Computed values

TiN(100) (clean surface), dicarbonyl(methylcyclopentadienyl)(nitrosyl)molybdenum adsorbed on a full inhibitor layer of bis(dimethylamino)dimethylsilane (bound by SiMe2(NMe2)2 → SiC4H12N* + C2H6N*; 1.1 per nm²), 1.78 nm² cell by r2SCAN+rVV10 (remark: it binds more strongly between the inhibitors) -> shortest distance from the molecule's O to the surface's Ti 1.84 Å, vertical position of the precursor's Mo atom relative to the topmost non-hydrogen atom of the unperturbed layer, positive above 1.6 Å, q_Bader of the adsorbed molecule -1.30 e